DFT results

Compound; Space group; Theory; Result
Ta₂ZrC₂; Immm; r2SCAN; volume 13.9 Å³/atom
Ir₃Mg₃Y₂La; Amm2; r2SCAN; volume 21.1 Å³/atom
TaLaCa₂O₆; R3̄; r2SCAN; "hole mass (in the ab plane) 3.6 m_e; hole mass (along c) 4.0 m_e"
SrPt2GeSb; P21/m; r2SCAN; "reflectance (450 nm) 42 %; reflectance (550 nm) 55 %; reflectance (633 nm) 60 %; reflectance (650 nm) 61 %"
VTiN₂; P4/mmm; r2SCAN; "elastic constant (C11) 520 GPa; elastic constant (C12) 189 GPa; elastic constant (C13) 126 GPa; elastic constant (C33) 623 GPa; elastic constant (C44) 175 GPa; elastic constant (C66) 242 GPa"
Pt₅Mg₂B; I4mm; r2SCAN; "states at Fermi level with spin-orbit coupling 0.37 per eV per atom; cohesive energy with spin-orbit coupling 5.05 eV/atom"
ZrScSe₃; P6̄c2; r2SCAN; volume 24.4 Å³/atom
YZnAsO; R-3m; r2SCAN; "mean Bader basin volume (Y) 13.9 Å³; mean Bader basin volume (Zn) 13.7 Å³; mean Bader basin volume (As) 26.6 Å³; mean Bader basin volume (O) 15.4 Å³"
FeGeSbO₆; P3̄1c; r2SCAN+U; sizes of spin moments (with spin-orbit coupling, Fe) 4.10 μB
La2YRu; Cmcm; r2SCAN; resistivity times mean free path along worst axis 49.0 ×10⁻¹⁶ Ω m²
VRb₆P₄; P6₃mc; r2SCAN+rVV10; states at the Fermi level 0.92 per eV per atom
Ni₂F₅; C2/m; HSE06; calculated least direct gap 2.22 eV
C₂₁H₂₃NO₅S; P1; r2SCAN+rVV10; "hole mass (at 6° from [111]) 4.2 m_e; hole mass (at 15° from [1−10]) 25 m_e"
La3Mg2Pd3; P63/mcm; r2SCAN; mean interband ε2 from 800 to 2500 nm 44
HfCoCuAl; F-43m; r2SCAN; "states at Fermi level with spin-orbit coupling 0.25 per eV per atom; cohesive energy with spin-orbit coupling 4.94 eV/atom"
Zr₂Sc₆La; P6̄m2; r2SCAN; states at the Fermi level 1.12 per eV per atom
Tl₄Cs₉O₃; I23; r2SCAN; states at the Fermi level 0.36 per eV per atom
Zn₄Rh₂Ba₃; C2/m; r2SCAN; "unscreened plasma energy of free electrons 3.37 eV; least unscreened plasma energy over polarisations 2.67 eV; lowest plasmon 9.25 eV; plasmonic quality −ε1/ε2 at 633 nm 0.15; sunlight absorbed by an opaque piece 43 %; daylight through a 10 nm film 28 %"
EuNa₂Ge₆O₁₄; C2; r2SCAN; "nearest neighbours (Ge–O) 1.69 Å; nearest neighbours (Na–O) 2.44 Å; nearest neighbours (Eu–O) 2.49 Å"
Ca2RhGa2; C2/m; r2SCAN; "field gradient Vzz (Rh) -3.31 ×10²¹ V/m²; field gradient's asymmetry (Rh) 0.79"
BeCuCsS₂; Cmme; HSE06; calculated band gap 2.86 eV
C₁₁H₁₁NO₃S; P1̄; r2SCAN+rVV10; calculated least direct gap 3.75 eV
Sr2InPuO6; P21/c; r2SCAN; volume 14.6 Å³/atom
Rb2YInI6; R3; r2SCAN+rVV10; "mean Bader basin volume (Rb) 32.2 Å³; mean Bader basin volume (Y) 15.9 Å³; mean Bader basin volume (In) 31.1 Å³; mean Bader basin volume (I) 56.1 Å³"
Pd₂Sr₃P₄; C2/m; r2SCAN; "interband ε2 (3 eV) 10; interband ε2 (5 eV) 5.6"
Al₂InSc₅; I4/mcm; r2SCAN; calculated band gap 0.00 eV
AgNi2O4; R-3m; r2SCAN+U; net magnetic moment 0.14 μB/atom
Pu₄KBr₈; R3̄m; r2SCAN+rVV10; hole mass (in the ab plane) 45 m_e
Ti2Pt2Au; P4/mbm; r2SCAN; volume 16.4 Å³/atom
CuZn3Se4; P-43m; r2SCAN; "elastic constant (C11) 82.6 GPa; elastic constant (C12) 57.6 GPa; elastic constant (C44) 30.8 GPa"
Sn₃InNi₄La₂; P4̄m2; r2SCAN; "nearest neighbours (Ni–Sn) 2.51 Å; nearest neighbours (Ni–In) 2.60 Å; nearest neighbours (La–Ni) 3.31 Å"
tungsten(VI) oxide; P4̄2₁m; r2SCAN with spin–orbit coupling; "valence spin splitting 0.00 meV; conduction spin splitting 0.00 meV"